DFT results

We ran DFT (PBE) on orthorhombic TaHfSi (Pnma, no. 62) (remark: doubtful: it includes the strain energy of another functional's geometry) and found that its formation enthalpy is -0.68 eV/atom.
We ran SevenNet-0 (machine-learned potential) on monoclinic ordered WGe0.5Si1.5 (C2/m, no. 12) (ε_[100] = +0.5%, uniaxial) and found that its strain energy is 0.181 meV per atom and its applied uniaxial stress (σ > 0 for tension) is 0.886 GPa.